First-principles data

Within r²SCAN, the Se_O defect (site 1 of 3) in NaPb2O6I (No. 14) (1 of 24 replaced) is found to have a calculated width of the largest electronic gap close to EF of 2.329 eV and a calculated energy of the lowest unoccupied state relative to the highest occupied state of 2.329 eV.